DFT results

compound  space group  functional  bulk modulus B0 [GPa]
monoclinic Bi₂O₁₀SeTe₂  C2/c, No. 15  r2SCAN+rVV10  45